Computed values

Within r²SCAN shifted to the HSE06 gap, Cu3NaO2 (Ibam) is found to have a refractive index for 589 nm light polarised parallel to the a-axis of 2.45, a real part of the refractive index for E ∥ b at 589 nm of 2.51 and a refractive index nc at 589 nm of 2.70.
C8H8O5 (P-1) was studied in r²SCAN+rVV10 shifted to the HSE06 gap, where its n (λ = 589 nm, E at 27° to a) equals 1.48, its refractive index at 589 nm in a direction 38° from the b axis equals 1.78 and its refractive index (589 nm, 29° from c) equals 1.84.
Within r²SCAN shifted to the HSE06 gap, Ag2BO2F (Cmcm) is found to have a refractive index for 589 nm light polarised parallel to the a-axis of 1.83, a real part of the refractive index for E ∥ b at 589 nm of 1.88 and a refractive index nc at 589 nm of 1.87.
Mg2CdBr6·12H2O (R-3) was studied in r²SCAN+rVV10 shifted to the HSE06 gap, where its refractive index at 589 nm (E ⊥ c) equals 1.68 and its refractive index nc at 589 nm equals 1.66.
Cr2FeCsO8 (C2/m) was studied in r²SCAN+U shifted to the HSE06 gap, where its refractive index (589 nm, 34° from c) equals 2.13, its n (λ = 589 nm, E at 28° to a) equals 2.14 and its real part of the refractive index for E ∥ b at 589 nm equals 2.20.
Rb2TeI4 (I4/mmm) was studied in r²SCAN+rVV10 shifted to the HSE06 gap, where its refractive index at 589 nm (E ⊥ c) equals 2.62 and its refractive index nc at 589 nm equals 1.79.
Within r²SCAN+rVV10 shifted to the HSE06 gap, Ag3AsSe4 (Pmn21) is found to have a refractive index for 589 nm light polarised parallel to the a-axis of 3.14, a real part of the refractive index for E ∥ b at 589 nm of 3.87 and a refractive index nc at 589 nm of 3.94.
Within r²SCAN shifted to the HSE06 gap, LaTl2CsF6 (R3) is found to have a refractive index at 589 nm (E ⊥ c) of 1.67 and a refractive index nc at 589 nm of 1.68.
CoAsO4 (Imma) was studied in r²SCAN+U shifted to the HSE06 gap, where its refractive index for 589 nm light polarised parallel to the a-axis equals 2.18, its real part of the refractive index for E ∥ b at 589 nm equals 2.12 and its refractive index nc at 589 nm equals 2.15.
PuThNa2N4 (P2/m) was studied in r²SCAN shifted to the HSE06 gap, where its real part of the refractive index for E ∥ b at 589 nm equals 0.98, its refractive index at 589 nm for light polarized almost perpendicular to the bc plane equals 2.49 and its refractive index (589 nm, 3° from c) equals 3.63.
ordered BiSeI0.5Cl0.5 (P3m1) was studied in r²SCAN shifted to the HSE06 gap + spin-orbit coupling, where its refractive index at 589 nm (E ⊥ c) equals 3.69 and its refractive index nc at 589 nm equals 3.37.
NaLiTl2I4 (P2/m) was studied in r²SCAN+rVV10 shifted to the HSE06 gap, where its real part of the refractive index for E ∥ b at 589 nm equals 2.26, its refractive index for 589 nm light polarised parallel to the a-axis equals 2.26 and its refractive index at 589 nm normal to the ab plane equals 2.40.
TlBrCl4 (C2/c) was studied in r²SCAN+rVV10 shifted to the HSE06 gap, where its real part of the refractive index for E ∥ b at 589 nm equals 1.89, its refractive index (589 nm, 20° from c) equals 1.91 and its n (λ = 589 nm, E at 25° to a) equals 2.44.
Within r²SCAN+rVV10 shifted to the HSE06 gap, C8H6Cl2LiN2O5 (P-1) is found to have a n (λ = 589 nm, E at 28° to a) of 0.99, a refractive index at 589 nm in a direction 47° from the b axis of 2.41 and a refractive index (589 nm, 27° from c) of 2.45.
Within r²SCAN+rVV10 shifted to the HSE06 gap, ThBaSb2 (R-3m) is found to have a refractive index at 589 nm (E ⊥ c) of 3.40 and a refractive index nc at 589 nm of 3.13.
Within r²SCAN+rVV10 shifted to the HSE06 gap, TaTl2Cl4F2 (C2/m) is found to have a n (λ = 589 nm, E at 14° to a) of 2.01, a real part of the refractive index for E ∥ b at 589 nm of 2.13 and a refractive index (589 nm, 26° from c) of 2.15.
Within r²SCAN shifted to the HSE06 gap, La2O2(CN2) (P-3m1) is found to have a refractive index at 589 nm (E ⊥ c) of 1.90 and a refractive index nc at 589 nm of 2.23.
Within r²SCAN+rVV10 shifted to the HSE06 gap, CH7N3O4S (P21/c) is found to have a refractive index (589 nm, 44° from c) of 1.58, a real part of the refractive index for E ∥ b at 589 nm of 1.58 and a n (λ = 589 nm, E at 14° to a) of 1.65.
HgTlPF6 (Cm) was studied in r²SCAN shifted to the HSE06 gap + spin-orbit coupling, where its refractive index nc at 589 nm equals 1.76, its real part of the refractive index for E ∥ b at 589 nm equals 2.05 and its refractive index for 589 nm light polarised parallel to the a-axis equals 2.17.
Within r²SCAN shifted to the HSE06 gap + spin-orbit coupling, URb2O2Se2 (C2/m) is found to have a n (λ = 589 nm, E at 20° to a) of 1.99, a refractive index (589 nm, 10° from c) of 2.48 and a real part of the refractive index for E ∥ b at 589 nm of 3.03.
Within r²SCAN+rVV10 shifted to the HSE06 gap, C14H11GdN2O11 (P-1) is found to have a refractive index (589 nm, 21° from c) of 1.58, a refractive index at 589 nm in a direction 22° from the b axis of 1.95 and a n (λ = 589 nm, E at 27° to a) of 2.05.
Within r²SCAN+U shifted to the HSE06 gap, MnBiTlF6 (P-31c) is found to have a refractive index at 589 nm (E ⊥ c) of 1.68 and a refractive index nc at 589 nm of 1.64.
C15H12F2O2 (P-1) was studied in r²SCAN+rVV10 shifted to the HSE06 gap, where its n (λ = 589 nm, E at 23° to a) equals 1.64, its refractive index at 589 nm in a direction 21° from the b axis equals 1.82 and its refractive index (589 nm, 25° from c) equals 1.91.
Within r²SCAN+rVV10 shifted to the HSE06 gap, Rb2SiS3 (C2/m) is found to have a real part of the refractive index for E ∥ b at 589 nm of 1.88, a n (λ = 589 nm, E at 4° to a) of 1.97 and an index of refraction at 589 nm almost perpendicular to the ab-plane of 1.98.